{"compound": "the reactant complex of the gas-phase reaction WCl5 + Si(CH3)(OSiH3)3 → W(CH3)Cl4 + SiCl(OSiH3)3", "system": "doublet; second reactant: a molecular model of a methyl; surface modeled: a low-k organosilicate", "method": "r²SCAN-D4//ωB97X-D3(BJ)", "remark": "not checked against measurements; strong spin-orbit coupling is left out", "H − H(separated reactants) at 298 K [kJ mol⁻¹]": -40.7}